First-principles data

crystal  space group  method  result
TaMo₂S₅Se  P3m1  vdW-DF2  near-Fermi-level density of states (DOS, window half-width ≈ 0.2 eV) 0.326 states/eV per atom
InCuSn  F-43m  HSE06 hybrid DFT  near-Fermi-level density of states (DOS, window half-width ≈ 0.2 eV) 0.322 states/eV per atom; ⟨v_F⟩ 13.16 10⁵ m/s; Hill shear modulus 24.88 GPa; modulus of elasticity (Hill average) 66.10 GPa; C11 100.5 GPa; C12 46.16 GPa